- gas-phase ligand exchange Ni(CH2CHCH2)Cp + Al(CH3)3 → Ni(CH2CHCH2)(CH3) + Al(CH3)2Cp: transition-state theory with Eckart tunneling on ωB97M-V//ωB97X-D3(BJ) (remark: not checked against measurements; in ωB97M-V at 300 °C it's limited by the products' separation, so only an upper bound) high-pressure-limit log₁₀(reaction efficiency per collision) at 100 °C -17.5, high-pressure-limit log₁₀(reaction efficiency per collision) at 200 °C -13.5, high-pressure-limit log₁₀(reaction efficiency per collision) at 300 °C -11.0, high-pressure-limit log₁₀(reaction efficiency per collision) at 400 °C -9.7
- baddeleyite-type HfO2, native O interstitial, net magnetization 1 μB (q = +1), 0 μB (q = 0): HISS ΔQ in the one-dimensional configuration coordinate diagram (+1/0) 6.31 amu^½ Å, ΔR_max between charge states +1 and 0 0.87 Å
- single ruthenium atom on the (110) face of molybdenum: r2SCAN+rVV10 (remark: this method missed its lab check on metal adatoms) E_ads (vs. isolated atom, negative = bound) -6.214 eV
- bond scission of adsorbed SiHOH that gives OH* and SiH* on the Si-terminated (110) surface of Mo3Si: harmonic transition-state theory on rev-vdW-DF2 (remark: this method missed its lab check on barriers) log10 of the forward rate constant in s⁻¹ at 200 °C 7.5, log10 of the forward rate constant in s⁻¹ at 300 °C 8.4, log10 of the forward rate constant in s⁻¹ at 400 °C 9.0, 300 °C reverse rate constant per site at unit coverages, log10(k/s⁻¹) 10.1
- amorphous InGaZnO4 (cooled at 270 K/ps), In atom (neighbours O at 2.10, 2.17, 2.20, 2.23, 2.24 and 2.32 Å; nearest metal Zn at 2.96 Å; 2.81 Å from the defect) at interstitial H (charge +1; as a hydroxyl; nearest metals Zn at 2.4 Å, Zn at 2.5 Å, Ga at 2.6 Å, In at 2.8 Å and Zn at 2.8 Å): LAK ΔSCF on r2SCAN geometries (remark: not checked against measurements; a learned potential made the glass; includes a lasting rearrangement of the glass; without the cell's charged background, about 0.2 eV higher per unit of positive charge) In 3d BE shift vs. mean In BE of the defect-free film 0.21 eV
- bare MgO(100), O atom (bonded to C, and to Mg of the surface; O-C 1.16 Å, O-surface Mg 2.35 Å; one of 2 alike) of intact adsorbed W(CO)6, coverage 0.71 per nm²: r2SCAN+rVV10 height h above the top non-H atom of the adsorbate-free slab 2.3 Å
- bixbyite In2O3, substitutional Fe on the In site, 6-fold O-coordinated In site, mean distance 2.19 Å, total magnetic moment 4 μB for q = +1 and 5 μB for q = 0: HISS (remark: such values missed their lab check) energy released on relaxing charge state +1 from the equilibrium geometry of charge state 0 to its own 0.85 eV, Huang–Rhys factor in charge state +1, starting from the geometry of charge state 0 21, effective vibrational energy ħΩ of the charge +1 state along the +1/0 configuration coordinate 35 meV, energy released on relaxing charge state 0 from the equilibrium geometry of charge state +1 to its own 1.18 eV, Huang–Rhys factor in charge state 0, starting from the geometry of charge state +1 29, effective vibrational energy ħΩ of the charge 0 state along the +1/0 configuration coordinate 37 meV
- bare, unpassivated (110) RuAl, surface Al atom (bonded to 6 Ru and 3 Al, and to O of the adsorbate; 0.1 Å above the adsorbate-free surface's top heavy atom) beside intact adsorbed HCHO, coverage 1.00 × 10¹⁴ cm⁻²: RPBE ΔSCF on r2SCAN+rVV10 geometries (remark: its lab check passed, but had no case like this; its calibration, in a metal, may not carry over) binding energy Eb of the aluminum 2p3/2 level with respect to the Fermi energy after calibration to one experimental line 72.33 eV